First-principles data

We ran MS-B86bl on Pd2Cu2Sn [C2/m] and found that its heat of formation is -0.29 eV/atom.

When Ti2CoVSi2 [R3m] is calculated with LAK, the theoretical energy gap is 0.00 eV.

We ran GW (G₀W₀@r²SCAN) on Ge4SeTe3 [Pmc21] and found that its theoretical energy gap is 0.49 eV.

We ran HSE06 hybrid DFT on Cs2KGaF6 [Fm-3m] (+2% axial strain in the [001] direction) and found that its ρ_calc is 4.311 g/cm³, its ⟨dNN⟩ is 2.244 Å, its shortest bond length from Ga to its first coordination sphere is 1.913 Å, its longest center-to-vertex distance in the Ga coordination polyhedron is 1.928 Å and its mean transverse strain ε_trans is -0.469 %.